Task: estimate the MACE-MPA-0 (machine-learned potential) result for CsNaLiTaS4 [I-4] (at 2 GPa).
Answer: volume 27 Å³ per atom

Task: estimate the HSE06 result for Mg1 Pd2 Y1 [P4/mmm].
Answer: elastic constant C13 73.05 GPa, elastic constant C33 137.9 GPa, elastic constant C44 34.27 GPa, Poisson's ratio (Hill average) 0.331, longitudinal speed of sound in a polycrystal 4.366 km/s and transverse speed of sound in a polycrystal 2.196 km/s

Q: What does HSE06 give for monoclinic HfMo2O8 [C2/c] (under biaxial strain of -2% in the (001) plane)?
A: The longest distance from Hf to its first shell of neighbours is 2.271 Å and the strain normal to the (001) plane is 1.620 %.

Q: What does WC give for hexagonal K3Sb?
A: The calculated band gap is 0.4 eV.
Experiment gives it a band gap of 1.1 eV (hexagonal, Na3As type, n-type).

Q: What does MACE-MPA-0 (machine-learned potential) give for TlSbTeO6 [P312]?
A: The lowest optical phonon at the zone centre (negative if imaginary) is 43.34 cm⁻¹.

Q: What does PET-OMat-S (machine-learned potential) give for Ag1 As2 Au1 Ba2 [P-6m2]?
A: The formation energy is -0.9 eV per atom.

Task: estimate the BEEF-vdW result for Al1 K2 Te4 Tl1 [I-42m].
Answer: longitudinal speed of sound in a polycrystal 2.537 km/s, transverse speed of sound in a polycrystal 1.441 km/s and elastic Debye temperature 144.2 K

Task: estimate the r2SCAN result for As1 I6 Li2 Tl1 [R-3].
Answer: lattice constant a 7.365 Å, lattice constant c 24.30 Å, density 4.603 g/cm³, mean distance to the nearest neighbour 2.960 Å, shortest distance from As to its first shell of neighbours 2.884 Å and longest distance from As to its first shell of neighbours 2.884 Å

Task: estimate the PBEsol result for As1 N1 O1 Th2 [P3m1] (under biaxial strain of +0.5% in the (0001) plane).
Answer: lowest optical phonon at the zone centre (negative if imaginary) 92.61 cm⁻¹

Task: estimate the HSE06+D3(BJ) result for Pt2 Se4 Te2 Ti1 [P-3m1].
Answer: volume 21 Å³ per atom

Task: estimate the PBEsol result for YTeH [P-6m2].
Answer: bulk modulus 77 GPa

Q: What does PBEsol give for Mo1 Nb3 Ru2 [Cmmm] (remark: without LO-TO splitting)?
A: The highest zone-center phonon is 254 cm⁻¹.

Q: What does HSE06 give for Ge1 O4 Ti1 [P2_1/c] (cell parameters taken from GeSiO4)?
A: The calculated band gap is 3.9 eV.

Q: What does N12 give for Ag3 Pt1 [C2/m]?
A: The calculated band gap is 0.0 eV.

Task: estimate the PBEsol result for N6 P1 V1 Zn4 [Cm].
Answer: formation energy -0.5 eV per atom

Task: estimate the r²SCAN+D3(BJ) result for Ca3CdO4 [Pm-3m].
Answer: hole mass (harmonic mean over directions) 0.844 m_e and energy of mixing from CaO and CdO in the Fm-3m structure -9.694 meV/atom

Q: What does r²SCAN+rVV10 give for Pt2 S2 Te4 Zr1 [P3m1] (under biaxial strain of +2.25% in the (0001) plane, other dimensions fixed)?
A: The mean distance to the nearest neighbour is 2.690 Å, the shortest distance from Zr to its first shell of neighbours is 2.897 Å and the longest distance from Zr to its first shell of neighbours is 2.901 Å.

Q: What does LDA give for Ge1 P3 Ta4 [C2] (remark: doubtful: it includes the strain energy of another functional's geometry)?
A: The energy of mixing from TaGe and TaP in the I41md structure is 12.12 meV/atom.

Task: estimate the r²SCAN+SOC result for Al4 Cu1 Rh3 [P4/mmm].
Answer: calculated band gap 0.0 eV

Task: estimate the PBEsol result for ordered Hf0.5Zr0.5O2 [I-4m2] (P = 10 GPa).
Answer: calculated band gap 4.1 eV

Q: What does PBEsol give for Al1 Ir1 Li1 Ta1 [F-43m]?
A: The static dielectric constant is 33.

Task: estimate the mTASK result for Mg2LiAlSe4 [Cm].
Answer: electron effective mass 0.38 electron masses

Task: estimate the r2SCAN result for AgCd2GaSe2S2 [Fmm2].
Answer: formation energy -0.7 eV per atom

Q: What does mBJ give for Li4SrSb2 [R-3m] (+1.5% shear strain between [1-100] and [0001])?
A: The calculated smallest direct gap is 2.027 eV.

Q: What does r2SCAN give for YSc3O8 [Cm] (-1.6% biaxial strain in the (010) plane) (remark: without LO-TO splitting)?
A: The highest zone-center phonon is 958 cm⁻¹.

Q: What does PBEsol give for Cd2AsI [I-42d] (at 3 GPa) (remark: without LO-TO splitting)?
A: The highest zone-center phonon is 265 cm⁻¹.

Q: What does sX-LDA give for ordered Zn0.25Mg0.75S0.75Se0.25 [R3m] (under biaxial strain of +0.5% in the (11-20) plane)?
A: The calculated band gap is 2.8 eV.

Q: What does PBEsol give for La1 Nb1 O4 [P2/c]?
A: The lowest optical phonon at the zone centre (negative if imaginary) is 111.0 cm⁻¹, the mean electronic relative permittivity is 5.006 and the long-wavelength refractive index (mean over directions) is 2.237.
In experiments on La1 Nb1 O4 (C2/c), the refractive index is 2.2 (at 589 nm, greatest principal value).

Task: estimate the HSE06 result for ordered Cd0.25Zn0.75O [P-4m2] (uniaxially strained by +1% along [001], zero transverse strain).
Answer: mean distance to the nearest neighbour 2.017 Å, shortest distance from Zn to its first shell of neighbours 1.993 Å and longest distance from Zn to its first shell of neighbours 1.994 Å

Task: estimate the rVV10 result for Mo1 Nb4 Ta1 [Cmmm].
Answer: volume 18 Å³ per atom

Q: What does WC give for Ga1 Mg1 Rh1 Ti1 [F-43m]?
A: The calculated band gap is 0.8 eV.

Task: estimate the r²SCAN+D3(BJ) result for O5 Sc2 Sr2 [P4/mmm].
Answer: mean electronic relative permittivity 3.935, long-wavelength refractive index (mean over directions) 1.984 and birefringence (extraordinary less ordinary index) -0.044